Within PBEsol ΔSCF on r²SCAN+rVV10 geometries, a surface Hf atom (bonded to 5 O, and to 2 F of the adsorbate; 0.8 Å below the adsorbate-free surface's top heavy atom) beside intact adsorbed WF6 on bare (001) surface of monoclinic HfO2 (adsorbed at an areal density of 0.95/nm²) (remark: its lab check passed, but had no case like this; the surface is metastable, as it has a lower form; at best metastable, as a reacted form is lower; a bond of the surface opens; less sure for a transition metal in a compound) is found to have a core-level Hf 4f7/2 binding-energy shift (relative to the substrate's own line) of 0.26 eV.